| Formula | Case | Theory | Remark | Diffuseness 1 - p of electron scattering (share of drift momentum lost, 0 if specular) | Added resistivity times thickness per surface of a thick film [μΩ cm nm] |
|---|---|---|---|---|---|
| Si-terminated fluorite NiSi2(111) roughened by 0.5 monolayer of its own atoms on random lattice sites | sample mean, N = 2, first interlayer spacing as cut 0.78 Å to the next (Ni) layer, 151 Å² per surface cell | r2SCAN + Boltzmann transport | this method missed its lab check on pure metals | 0.712 | 21.59 |